Computed values

Task: estimate the rev-vdW-DF2 result for the elementary step MoBr4* → MoBr3* + Br* on the Si termination of tetragonal MoSi2(112) at 8.1 nm⁻² Cl precoverage (slab cell with a surface area of 1.24 nm²) (remark: the layer has a lower arrangement that the search missed; the saddle has no imaginary mode on a rigid slab; the surface itself rearranges; the layer rearranges into a higher form than its reference, and a lower one may exist; may include a further rebuilding of the surface).
Answer: r(Mo···Br) of the scissile bond in the transition structure 3.47 Å, net atomic Bader charges summed over the adsorbate in the transition state -0.58 e and E_ZPE(TS) − E_ZPE(IS) 0.01 eV